DFT (PBEsol) run on orthorhombic WMoS3O [Imm2, no. 44] finished: mean atomic volume = 16.2 A^3/atom
DFT (PBEsol) run on NbS2, freestanding sheet finished: formation energy from the elements = -1.11 eV/atom